DFT results

Within r2SCAN meta-GGA, wurtzite-stannite Cu₂ZnGeS₄ is found to have a total magnetic moment per atom of 0.00 μB/atom.
Within r2SCAN meta-GGA, Zn₂SiO₄ phase II is found to have a total magnetic moment per atom of 0.00 μB/atom.
Within r2SCAN+rVV10, SrHg2Te3 (Cc) is found to have a total magnetic moment per atom of 0.00 μB/atom.
NiZnAl4 (I41/amd) was studied in r2SCAN meta-GGA, where its total magnetic moment per atom equals 0.00 μB/atom.
Within r2SCAN meta-GGA, K₇Au₃O₂ (I4/mmm) is found to have a total magnetic moment per atom of 0.00 μB/atom.
Within r2SCAN+rVV10, AgPt₂Se₃ (P3̄m1) is found to have a total magnetic moment per atom of 0.00 μB/atom.
Within r2SCAN+rVV10, PbCN₂ (R3̄m) is found to have a total magnetic moment per atom of 0.00 μB/atom.
Within r2SCAN+D4, Au₃Bi₅Sb (P31m) is found to have a total magnetic moment per atom of 0.00 μB/atom.